First-principles data

AM05 gives AgBS₂ [I4̄2d] a mean electron mass of 0.37 electron masses.
When Na2C2 (I41/acd) is measured, the formation enthalpy is 4.1 kcal/mol. MS1 gives NaC [Immm] an energy of formation of 0.12 eV per atom.
r2SCAN meta-GGA gives Pb₂HgBr₄ [C2/m] (remark: without LO-TO splitting) a top optical phonon of 127 cm⁻¹.
HSE06 hybrid DFT predicts that Ga₂AlNi₃Fe₃Ta₃ [Imm2] (remark: doubtful: it includes the strain energy of another functional's geometry) has an energy of formation of -0.26 eV per atom.
DD-r2SCANH predicts that RhAgRb₂F₆ [Fm3̄m] (in the unit cell of Cs₂AgRhF₆) has a computed band gap of 6.11 eV.
PET-OMat-S (machine-learned potential) predicts that Pt₅Mo [Cmmm] has a lowest optical phonon at the zone centre (negative if imaginary) of 89.57 cm⁻¹.
HSE06 hybrid DFT gives Ni₅As [Cmmm] a computed band gap of 0.00 eV.
r2SCAN meta-GGA gives B₇As₂Sb₅ [R3m] a volume of 16.8 Å³ per atom.